Computed values

Meep, on r2SCAN with the gap of HSE06 predicts that BaAu2O4 (barium gold oxide) in I41/a (gap: HSE06, wavelength: 532, pitch: 239, height: 266) has an efficiency of a flat lens's zone at 532 nm of 55 %.

Meep, on r2SCAN with the gap of HSE06 predicts that Ba4InSbO8 in Cmmm has an efficiency of a flat lens's zone at 532 nm of 24.7 %.

Meep, on r2SCAN with the gap of HSE06 predicts that YBiO3 in R3c has an efficiency of a flat lens's zone at 532 nm of 42.5 %.

Meep, on r2SCAN with the gap of HSE06 gives LiGeTe2 in P-1 an efficiency of a flat lens's zone at 532 nm of 11.3 %.

Meep, on r2SCAN with the gap of HSE06 gives CaZn7O8 (calcium zinc oxide) in P3m1 an efficiency of a flat lens's zone at 532 nm of 26.6 %.

Meep, on r2SCAN with the gap of HSE06 predicts that Ga3AlN4 (gallium aluminum nitride) in Pm has an efficiency of a flat lens's zone at 532 nm of 39.8 %.

Meep, on r2SCAN with the gap of HSE06 gives Pb2ZrTiO6 (lead zirconium titanium oxide) in I4mm an efficiency of a flat lens's zone at 532 nm of 57.1 %.

Meep, on r2SCAN+rVV10 with the gap of HSE06 gives double perovskite LiBa2ReO6 in Fm-3m an efficiency of a flat lens's zone at 532 nm of 49 %.